First-principles data

amorphous 89.5SiO2–7.2Y2O3–3.3La2O3 (mol%); r²SCAN+rVV10 (remark: a learned potential made the glass); 300 K min. thermal conductivity (Cahill-Pohl): 0.95 W m⁻¹ K⁻¹; high-T Cahill-Watson-Pohl minimum thermal conductivity: 1.1 W m⁻¹ K⁻¹; longitudinal sound velocity: 5.19 km s⁻¹; transverse sound speed cT: 3.04 km s⁻¹
amorphous 38.9La2O3–26.4SrO–23.6ZrO2–11.1TiO2 (mol%); r²SCAN+rVV10 (remark: a learned potential made the glass); 300 K min. thermal conductivity (Cahill-Pohl): 0.74 W m⁻¹ K⁻¹; high-T Cahill-Watson-Pohl minimum thermal conductivity: 0.80 W m⁻¹ K⁻¹; longitudinal sound velocity: 4.57 km s⁻¹; transverse sound speed cT: 2.31 km s⁻¹
amorphous 74.3TiO2–13.8Ta2O5–6Sc2O3–6ZrO2 (mol%); r²SCAN+rVV10 (remark: a learned potential made the glass); 300 K min. thermal conductivity (Cahill-Pohl): 1.1 W m⁻¹ K⁻¹; high-T Cahill-Watson-Pohl minimum thermal conductivity: 1.2 W m⁻¹ K⁻¹; longitudinal sound velocity: 5.50 km s⁻¹; transverse sound speed cT: 2.98 km s⁻¹
amorphous 51.4ZrO2–21.5La2O3–17.4Al2O3–9.7SiO2 (mol%); r²SCAN+rVV10 (remark: a learned potential made the glass); 300 K min. thermal conductivity (Cahill-Pohl): 0.96 W m⁻¹ K⁻¹; high-T Cahill-Watson-Pohl minimum thermal conductivity: 1.1 W m⁻¹ K⁻¹; longitudinal sound velocity: 5.40 km s⁻¹; transverse sound speed cT: 2.81 km s⁻¹
amorphous Si54H46 at 1.704 g/cm³; r²SCAN+rVV10 (remark: a learned potential made the glass); 300 K min. thermal conductivity (Cahill-Pohl): 0.93 W m⁻¹ K⁻¹; high-T Cahill-Watson-Pohl minimum thermal conductivity: 1.0 W m⁻¹ K⁻¹; longitudinal sound velocity: 5.38 km s⁻¹; transverse sound speed cT: 3.08 km s⁻¹
amorphous 62.7SiO2–29.2ZnO–8.1La2O3 (mol%); r²SCAN+rVV10 (remark: a learned potential made the glass); 300 K min. thermal conductivity (Cahill-Pohl): 0.94 W m⁻¹ K⁻¹; high-T Cahill-Watson-Pohl minimum thermal conductivity: 1.1 W m⁻¹ K⁻¹; longitudinal sound velocity: 5.10 km s⁻¹; transverse sound speed cT: 2.82 km s⁻¹
amorphous 78HfO2–22Lu2O3 (mol%); r²SCAN+rVV10 (remark: a learned potential made the glass); 300 K min. thermal conductivity (Cahill-Pohl): 0.86 W m⁻¹ K⁻¹; high-T Cahill-Watson-Pohl minimum thermal conductivity: 0.94 W m⁻¹ K⁻¹; longitudinal sound velocity: 4.50 km s⁻¹; transverse sound speed cT: 2.37 km s⁻¹
amorphous Ge40As26Se34; r²SCAN+rVV10 (remark: a learned potential made the glass; its conductivities tend to be high); 300 K min. thermal conductivity (Cahill-Pohl): 0.39 W m⁻¹ K⁻¹; high-T Cahill-Watson-Pohl minimum thermal conductivity: 0.41 W m⁻¹ K⁻¹; longitudinal sound velocity: 3.03 km s⁻¹; transverse sound speed cT: 1.70 km s⁻¹